La2Co2PbGe3Si2 (No. 8)
functional: DFT-LDA
remark: doubtful: it includes the strain energy of another functional's geometry
energy relative to the C2 ordering: -0.873 meV/atom

Be2Ge2PSbAs2 (No. 1), P1 ordering, 58% unlike pairs
functional: GGA-PBEsol
remark: doubtful: it relaxed to a cell whose proportions differ from the given one's by over 8%
energy relative to the C2 ordering: 23.69 meV/atom

Cd2Si2PAs3 (Cm), P1 order with 50% unlike pairs
functional: LAK
remark: doubtful: it includes the strain energy of another functional's geometry
energy relative to the C2 ordering: 103.4 meV/atom

Cd2Ge2PBi2As (No. 1), P1 ordering, 50% unlike pairs
functional: GGA-PBEsol
energy relative to the C2 ordering: -9.452 meV/atom

Zn2SnPbAs2Sb2 (No. 40)
functional: HSE06 hybrid DFT
remark: doubtful: it includes the strain energy of another functional's geometry
energy relative to the C2 ordering: 11.44 meV/atom

Mg2Ge2P3As (C2), P1 order with 67% unlike pairs
functional: PET-MAD-S 1.6 (machine-learned potential)
energy relative to the C2 ordering: 0.053 meV/atom

Cu2Ga2STe3 (No. 1), P1 ordering, 50% unlike pairs
functional: GGA-PBEsol
energy relative to the C2 ordering: 0.000 meV/atom

Zn2Ge2PAs3 (No. 42)
functional: PET-OMat-S (machine-learned potential)
energy relative to the C2 ordering: 17.66 meV/atom

SrAg2GeS2Se2 (No. 1), P1 ordering, 50% unlike pairs
functional: HSE06 hybrid DFT
energy relative to the C2 ordering: 0.277 meV/atom

Zn2Cd2S2SeTe (No. 39)
functional: PBE0
remark: doubtful: it includes the strain energy of another functional's geometry
energy relative to the C2 ordering: 7.224 meV/atom

SrYLuF8 (No. 12)
functional: HSE06 hybrid DFT
remark: doubtful: the cells may differ in a second way, such as a distortion that only some of them made, so their differences needn't come from the stated change
energy relative to the C2 ordering: -1.723 meV/atom

Ag2Al2STe3 (No. 1), P1 ordering, 50% unlike pairs
functional: RPA@r²SCAN
energy relative to the C2 ordering: -0.038 meV/atom

Cu4Ag2Al9 (No. 12)
functional: SCAN+rVV10
remark: doubtful: it includes the strain energy of another functional's geometry
energy relative to the C2 ordering: 3.436 meV/atom

Y3Sc3C2 (No. 12), C2/m ordering, 50% unlike pairs
functional: HSE06 hybrid DFT
remark: doubtful: it includes the strain energy of another functional's geometry
energy relative to the C2 ordering: -14.27 meV/atom

Ag2HgSnS2Se2 (No. 1), P1 ordering, 50% unlike pairs
functional: MACE-MPA-0 (machine-learned potential)
energy relative to the C2 ordering: 43.23 meV/atom

Li2Al2SeS3 (No. 42), P1 ordering, 67% unlike pairs
functional: optB88-vdW
remark: doubtful: it includes the strain energy of another functional's geometry
energy relative to the C2 ordering: 18.43 meV/atom

HgZn2Cd2STe4 (No. 1), P1 ordering, 67% unlike pairs
functional: PET-OMat-S (machine-learned potential)
energy relative to the C2 ordering: -0.713 meV/atom

Y3LuS4Te2 (No. 2), P-1 ordering, 43% unlike pairs
functional: optB88-vdW
remark: doubtful: it includes the strain energy of another functional's geometry
energy relative to the C2 ordering: 0.615 meV/atom

As2SO2 (No. 1), P1 ordering, 56% unlike pairs
functional: SCAN
remark: doubtful: it includes the strain energy of another functional's geometry
energy relative to the C2 ordering: -24.23 meV/atom

HfZrTaNbSn2 (Aem2)
functional: rev-vdW-DF2
remark: doubtful: it includes the strain energy of another functional's geometry
energy relative to the C2 ordering: 0.405 meV/atom

Be2Si2P3As (No. 42), P1 ordering, 67% unlike pairs
functional: GGA-PBEsol
energy relative to the C2 ordering: 6.889 meV/atom

La2PdAuAg4 (No. 1), P1 ordering, 33% unlike pairs
functional: HSE06 hybrid DFT
remark: doubtful: it includes the strain energy of another functional's geometry
energy relative to the C2 ordering: 3.499 meV/atom

GaAlBAs2P (No. 1), P1 ordering, 50% unlike pairs
functional: HSE06 hybrid DFT
energy relative to the C2 ordering: -0.563 meV/atom

SrAu2GeS2Se2 (No. 18), P21212 ordering, 54% unlike pairs
functional: HSE12s
remark: doubtful: it includes the strain energy of another functional's geometry
energy relative to the C2 ordering: -1.575 meV/atom